Simulation summary

K at the Σ9 (221)[1-10] symmetric tilt grain boundary in fcc Au, one solute atom per 0.77 nm² | r²SCAN (remark: this method missed its lab check) | lowest segregation energy, referenced to a substitutional site in bulk Au (negative values favour segregation) -1.01 eV